Calculated properties

## Cu substituting for Al at the metastable form of the coincidence interface of Al-terminated θ-CuAl2(001) with Ta-terminated WC-type TaN(0001), Γ = 1/1.08 nm⁻² (antisite atoms), 3:15 surface-cell registry, azimuthal rotation 15°, TaN strained 0.1% and -3.7%
PBEsol results
remark: not checked against measurements; an idealized interface, with no sites tried inside the TaN; the clean interface may be only metastable
impurity segregation energy at the most favourable site with respect to a substitutional lattice site in bulk CuAl$_2$ (negative = exothermic): -0.21 eV

## Ar–Sb pair (neutral atoms, isolated), lowest-energy electronic solution found
scalar-relativistic r²SCAN results
highest occupied orbital eigenvalue ε$_H$ at 3.25 Å: -5.48 eV
highest occupied orbital eigenvalue ε$_H$ at 3.5 Å: -5.64 eV
highest occupied orbital eigenvalue ε$_H$ at 3.75 Å: -5.73 eV